First-principles data

An O atom (bonded to 2 Ga and 1 Zn; 3.00 Å from the defect) at interstitial H (charge +1; as a hydroxyl; nearest metals Ga at 2.4 Å, Ga at 2.4 Å, Ga at 2.7 Å, In at 3.1 Å and Ga at 3.1 Å) in non-crystalline In–Ga–Zn oxide with [In]:[Ga]:[Zn] = 1:4:1 was studied in DFT (r2SCAN) (remark: such values missed their lab check; a learned potential made the glass), where its nuclear quadrupole coupling constant C_Q of ¹⁷O equals 5.68 MHz and its η_Q equals 0.41. An O atom (bonded to 1 Ga and 3 Zn; 2.99 Å from the defect) at an O vacancy holding two H (charge +2; as one H on metal and a hydroxyl; the missing O was bonded to 1 Ga and 3 Zn; nearest metals Zn at 1.7 Å, Zn at 2.0 Å, Zn at 2.9 Å, Ga at 3.0 Å and Zn at 3.1 Å) in a-GaZnO (Ga:Zn = 1:2) was studied in LAK on r2SCAN geometries (remark: such values missed their lab check; a learned potential made the glass; includes a lasting rearrangement of the glass; the sign means little, as η is near 1), where its nuclear quadrupole coupling constant C_Q of ¹⁷O equals 3.33 MHz.